When the reaction [C9H15N2]* + Hf(NMe2)4 → NMe2* + [C9H15N2]Hf(NMe2)3* (Hf(NMe2)4 = tetrakis(dimethylamido)hafnium) at a full inhibitor layer of 1,3-diisopropylimidazol-2-ylidene (bound by IiPr → C9H15N2* + ½ H2; 1.3 per nm²) on clean W(110) (at a gas pressure of 10 Pa, in a 1.48 nm² simulation cell) is calculated with transition-state theory on rev-vdW-DF2//r2SCAN+rVV10 (remark: not checked against measurements; from a constrained structure, not a true saddle; with estimated vibrations), the log k (base 10, k in s⁻¹) for the surface reaction from the adsorbed state at 250 °C is -21.1.

When the reaction O-[C4H12NSi]* + Mo(NtBu)2(NMe2)2 → O-Mo(NtBu)2(NMe2)* + [C4H12NSi]NMe2 (Mo(NtBu)2(NMe2)2 = bis(tert-butylimido)bis(dimethylamido)molybdenum) at a full inhibitor layer of bis(dimethylamino)dimethylsilane (bound by SiMe2(NMe2)2 + H* → SiC4H12N* + C2H7N; 2.1 per nm²) on amorphous SiO2 with 4.1 OH per 100 Å² of surface (at a gas pressure of 10 Pa, in a 1.45 nm² simulation cell) is calculated with transition-state theory on ωB97M-V//r2SCAN+rVV10 (remark: not checked against measurements; from a constrained structure, not a true saddle; one patch of a glass that a learned potential made; the slab has a lower form; with estimated vibrations), the log k (base 10, k in s⁻¹) for the surface reaction from the adsorbed state at 250 °C is -9.4.

When the reaction [C5H14NSi]* + Hf(NMe2)4 → NMe2* + [C5H14NSi]Hf(NMe2)3* (Hf(NMe2)4 = tetrakis(dimethylamido)hafnium) at a full inhibitor layer of (dimethylamino)trimethylsilane (bound by SiMe3(NMe2) → SiC5H14N* + ½ H2; 1.8 per nm²) on clean Pt(111) (at a gas pressure of 10 Pa, in a 1.67 nm² simulation cell) is calculated with transition-state theory on rev-vdW-DF2//r2SCAN+rVV10 (remark: not checked against measurements; with estimated vibrations), the log k (base 10, k in s⁻¹) for the surface reaction from the adsorbed state at 250 °C is -6.8.

When the reaction N-H* + Hf(NMe2)4 → N-Hf(NMe2)3* + HNMe2 (Hf(NMe2)4 = tetrakis(dimethylamido)hafnium) at a full inhibitor layer of (dimethylamino)trimethylsilane (bound by SiMe3(NMe2) + H* → SiC3H9* + C2H7N; 2.0 per nm²) on OH- and NH-terminated β-Si3N4(0001) (6.0 OH/nm², 6.0 NH/nm²) (at a gas pressure of 10 Pa, in a 1.50 nm² simulation cell) is calculated with transition-state theory on ωB97M-V//r2SCAN+rVV10 (remark: not checked against measurements; from a constrained structure, not a true saddle; the slab has a lower form; with estimated vibrations), the log k (base 10, k in s⁻¹) for the surface reaction from the adsorbed state at 250 °C is -40.5.

When the reaction O-[C3H9Si]* + Mo(NtBu)2(NMe2)2 → O-Mo(NtBu)2(NMe2)* + [C3H9Si]NMe2 (Mo(NtBu)2(NMe2)2 = bis(tert-butylimido)bis(dimethylamido)molybdenum) at a full inhibitor layer of (dimethylamino)trimethylsilane (bound by SiMe3(NMe2) + H* → SiC3H9* + C2H7N; 2.7 per nm²), less one molecule per cell, on amorphous Al2O3 with 7.2 OH per 100 Å² of surface (at a gas pressure of 10 Pa, in a 1.11 nm² simulation cell) is calculated with transition-state theory on ωB97M-V//r2SCAN+rVV10 (remark: not checked against measurements; crowded by its periodic images; one patch of a glass that a learned potential made; the slab has a lower form; with estimated vibrations), the log k (base 10, k in s⁻¹) for the surface reaction from the adsorbed state at 250 °C is -4.5.

When the reaction Hf(OtBu)4 → Hf(OtBu)3* + OtBu* (Hf(OtBu)4 = tetrakis(tert-butoxo)hafnium) at a full inhibitor layer of butanethiol (bound by BuSH → C4H9S* + ½ H2; 5.7 per nm²) on clean Ru(0001) (at a gas pressure of 10 Pa, in a 1.57 nm² simulation cell) is calculated with transition-state theory on optB88-vdW//r2SCAN+rVV10 (remark: not checked against measurements; a surface atom is drawn up, over an unknown barrier; from a constrained structure, not a true saddle; with estimated vibrations), the log k (base 10, k in s⁻¹) for the surface reaction from the adsorbed state at 250 °C is -77.6.

When the reaction [C5H7O2]* + Ta(NMe2)5 → NMe2* + [C5H7O2]Ta(NMe2)4* (Ta(NMe2)5 = pentakis(dimethylamido)tantalum) at a full inhibitor layer of acetylacetone (enol) (bound by Hacac → C5H7O2* + ½ H2; 2.7 per nm²), less one molecule per cell, on clean Cu(111) (at a gas pressure of 10 Pa, in a 1.48 nm² simulation cell) is calculated with transition-state theory on rev-vdW-DF2//r2SCAN+rVV10 (remark: not checked against measurements; from a constrained structure, not a true saddle; with estimated vibrations), the log k (base 10, k in s⁻¹) for the surface reaction from the adsorbed state at 250 °C is 6.6.

We ran transition-state theory on rev-vdW-DF2//r2SCAN+rVV10 on the reaction Si-H* + SiH4 → Si-SiH3* + H2 on silicon (100) surface, 2×1 dimer reconstruction, with one hydrogen atom on each dimer atom (at a gas pressure of 10 Pa, in a 1.18 nm² simulation cell) (remark: this method missed its lab check on sticking probabilities; with estimated vibrations) and found that its log k (base 10, k in s⁻¹) for the surface reaction from the adsorbed state at 250 °C is -11.1.

We ran transition-state theory on HSE06-D3(BJ)//r2SCAN+rVV10 on the reaction MoO2Cl* + H2 → MoHOCl(OH)* on amorphous HfO2 at 6.7 OH per nm² with surface O-MoO2Cl* formed via O-H* + MoO2Cl2 → O-MoO2Cl* + HCl (at a gas pressure of 10 Pa, in a 1.19 nm² simulation cell) (remark: not checked against measurements; a lower path may exist; one patch of a glass that a learned potential made; with estimated vibrations) and found that its log k (base 10, k in s⁻¹) for the surface reaction from the adsorbed state at 250 °C is -3.7.

We ran transition-state theory on rev-vdW-DF2//r2SCAN+rVV10 on the reaction Mo(PhEt)2 → Mo(PhEt)* + PhEt* (Mo(PhEt)2 = bis(ethylbenzene)molybdenum) at a full inhibitor layer of trimethoxy(propyl)silane (bound by Si(nPr)(OMe)3 → SiC5H13O2* + CH3O*; 1.7 per nm²), less one molecule per cell, on TiN(100) (clean surface) (at a gas pressure of 10 Pa, in a 1.78 nm² simulation cell) (remark: not checked against measurements; a spectator ligand has slipped on or left its metal; an unconfirmed saddle; its electronic state is in doubt; with estimated vibrations) and found that its log k (base 10, k in s⁻¹) for the surface reaction from the adsorbed state at 250 °C is -6.7.

When the reaction [C2H3O2]* + MoCl5 → Cl* + [C2H3O2]MoCl4* at a full inhibitor layer of acetic acid (bound by AcOH + OH* → C2H3O2* + H2O; 4.5 per nm²), less one molecule per cell, on hydroxylated monoclinic ZrO2(-111), with 4.5 bridging OH per nm² (1.33 nm² cell, gas at 10 Pa) is calculated with transition-state theory on rev-vdW-DF2//r2SCAN+rVV10 (remark: not checked against measurements; from a constrained structure, not a true saddle; the true top may be higher; with estimated vibrations), the log k (base 10, k in s⁻¹) for the surface reaction from the adsorbed state at 400 °C is 12.6.

When the reaction Mo(NtBu)2(NMe2)2 → Mo(NtBu)(NMe2)2* + NtBu* (Mo(NtBu)2(NMe2)2 = bis(tert-butylimido)bis(dimethylamido)molybdenum) at a full inhibitor layer of butylphosphonic acid (bound by BuPO3H2 → PC4H10O3* + ½ H2; 5.9 per nm²) on clean Mo(110) (at a gas pressure of 10 Pa, in a 1.54 nm² simulation cell) is calculated with transition-state theory on optB88-vdW//r2SCAN+rVV10 (remark: not checked against measurements; a structure isn't fully relaxed; a surface atom is drawn up, over an unknown barrier; from a constrained structure, not a true saddle; its electronic state is in doubt; with estimated vibrations), the log k (base 10, k in s⁻¹) for the surface reaction from the adsorbed state at 250 °C is -62.3.